Computed values

LiCoGe in P4/nmm / r2SCAN meta-GGA / magnetic moment per atom 0.0 μB per atom
Ti$_4$Au$_2$C$_2$N in P$\bar{3}$m1 / r2SCAN meta-GGA / magnetic moment per atom 0.0 μB per atom